First-principles data

tetragonal K₂GeCl₆ (I4/m) | r²SCAN+rVV10 | theoretical smallest direct band-gap energy Eg,dir 2.25 eV
tetragonal SrO₂ (I4/mmm) | r2SCAN | theoretical smallest direct band-gap energy Eg,dir 3.47 eV
cubic K₂TlAsS₃ (P2₁3) | r²SCAN+rVV10 | theoretical smallest direct band-gap energy Eg,dir 2.20 eV
hexagonal LiBa(CO₃)F (P6̄) | HSE06 | theoretical smallest direct band-gap energy Eg,dir 6.82 eV